DFT results

hexagonal Ga2LaRh3 (space group P6/mmm) | DFT-PBEsol | lattice constant a 5.572 Å | lattice constant c 3.821 Å | density 9.487 g/cm³ | mean distance to the nearest neighbour 2.618 Å | shortest distance from Ga to its first shell of neighbours 2.498 Å | longest distance from Ga to its first shell of neighbours 2.498 Å
trigonal Co2Cu (space group P-3m1), +1.5% biaxial strain in the (0001) plane | DFT-PBEsol | lattice constant a 2.502 Å | lattice constant c 6.056 Å | density 9.179 g/cm³ | mean distance to the nearest neighbour 2.424 Å | shortest distance from Co to its first shell of neighbours 2.385 Å | longest distance from Co to its first shell of neighbours 2.532 Å
monoclinic F2FeO2Ti (space group C2/c) | PBE+U | lattice constant a 11.11 Å | lattice constant b 5.617 Å | lattice constant c 5.075 Å | β of the conventional cell 115.2 °
rhombohedral BaH6Hf (space group R-3m) | DFT-PBE | lattice constant a 3.604 Å | lattice constant c 19.65 Å | density 7.253 g/cm³ | mean distance to the nearest neighbour 2.041 Å | shortest distance from Hf to its first shell of neighbours 1.963 Å | longest distance from Hf to its first shell of neighbours 2.180 Å
Li2TaNbO6 (space group R3), R3 order with 100% unlike pairs | DFT-PBEsol | lattice constant a 5.138 Å | lattice constant c 13.79 Å | density 6.062 g/cm³ | mean distance to the nearest neighbour 1.932 Å
monoclinic CHfNTi (space group Cm), +0.75% uniaxial strain along [010] | DFT-PBEsol | lattice constant a 13.65 Å | lattice constant b 3.139 Å | lattice constant c 6.212 Å | density 9.700 g/cm³ | mean distance to the nearest neighbour 2.169 Å | shortest distance from Ti to its first shell of neighbours 2.120 Å
FeCo3 (space group P4/mmm), +2% biaxial strain in the (001) plane | DFT-PBEsol | lattice constant a 2.508 Å | lattice constant c 6.843 Å | density 8.973 g/cm³ | mean distance to the nearest neighbour 2.449 Å | shortest distance from Co to its first shell of neighbours 2.434 Å | longest distance from Co to its first shell of neighbours 2.508 Å
monoclinic Ba2BiO6Ta (space group C2/m) | DFT-PBEsol | lattice constant a 10.43 Å | lattice constant b 6.026 Å | lattice constant c 6.103 Å | density 8.062 g/cm³ | mean distance to the nearest neighbour 2.169 Å | β of the conventional cell 125.2 °
trigonal GaInO6Sc2 (space group P-3m1), +1.6% biaxial strain in the (0001) plane | DFT-PBEsol | lattice constant a 3.414 Å | lattice constant c 12.25 Å | density 4.975 g/cm³ | mean distance to the nearest neighbour 2.070 Å | shortest distance from O to its first shell of neighbours 1.971 Å | longest distance from O to its first shell of neighbours 2.225 Å
Fe3Rh3AsP2 (space group Pm), +2.25% uniaxial strain along [010] | DFT-PBE | lattice constant a 6.036 Å | lattice constant b 3.625 Å | lattice constant c 6.050 Å | density 8.640 g/cm³ | mean distance to the nearest neighbour 2.321 Å | shortest distance from As to its first shell of neighbours 2.289 Å
monoclinic N2NbTa (space group C2), -2.4% uniaxial strain along [100] | DFT-PBE | lattice constant a 4.018 Å | lattice constant b 10.34 Å | lattice constant c 6.530 Å | density 11.65 g/cm³ | mean distance to the nearest neighbour 2.180 Å | shortest distance from N to its first shell of neighbours 2.178 Å
wurtzite gallium mononitride (space group P6_3mc), +1% biaxial strain in the (0001) plane | DFT-PBE | lattice constant a 3.251 Å | lattice constant c 5.221 Å | density 5.818 g/cm³ | mean distance to the nearest neighbour 1.978 Å | shortest distance from Ga to its first shell of neighbours 1.978 Å | longest distance from Ga to its first shell of neighbours 1.981 Å [observed: unstrained GaN (P63mc): a = 3.18, c = 5.17 Å; unstrained GaN (wurtzite, P63mc): density 6.1 g/cm³ (300 K)]
rhombohedral GeNi4Si3 (space group R3), +0.5% biaxial strain in the (0001) plane | DFT-PBE | lattice constant a 6.471 Å | lattice constant c 7.974 Å | density 6.748 g/cm³ | mean distance to the nearest neighbour 2.391 Å | shortest distance from Ge to its first shell of neighbours 2.444 Å | longest distance from Ge to its first shell of neighbours 2.508 Å
tetragonal Al4GaP5 (space group I-4m2), -1% biaxial strain in the (001) plane | DFT-PBE | lattice constant a 3.857 Å | lattice constant c 27.75 Å | density 2.675 g/cm³ | mean distance to the nearest neighbour 2.375 Å | shortest distance from Al to its first shell of neighbours 2.372 Å | longest distance from Al to its first shell of neighbours 2.376 Å
monoclinic Hf3N4Zr (space group C2/m), -2% uniaxial strain along [001] | DFT-PBEsol | lattice constant a 10.63 Å | lattice constant b 3.198 Å | lattice constant c 5.410 Å | density 12.49 g/cm³ | mean distance to the nearest neighbour 2.228 Å | shortest distance from Hf to its first shell of neighbours 2.216 Å
orthorhombic Mo3S8W (space group Pmm2) | r2SCAN+rVV10 | lattice constant a 3.175 Å | lattice constant b 12.44 Å | lattice constant c 5.500 Å | density 5.569 g/cm³ | mean distance to the nearest neighbour 2.404 Å